Simulation summary

HSE06+D3(BJ) gives In3Te4 (R-3m) (-0.75% uniaxial strain along [1-100]) an average DOS within approximately ±0.2 eV of the Fermi level of 0.175 states/eV per atom, an E_strain of 0.339 meV atom⁻¹ and a longitudinal stress in uniaxial tension (+) or compression (−) of -0.494 GPa.

HSE gives tetragonal LaTaAs (lanthanum tantalum arsenide) (P4/nmm) a ΔH_f of -0.89 eV per atom.

MACE-MPA-0 (machine-learned potential) gives Pd5AuCu2 (I4/mmm) a bulk elastic modulus of 144 GPa.

evGW0@r2SCAN predicts that orthorhombic silicon carbide (Imm2) (at a pressure of 10 GPa) has a calculated E_g of 1.26 eV. As measured, SiC (hexagonal, P63mc) at ambient pressure has a band gap of 3.26 eV.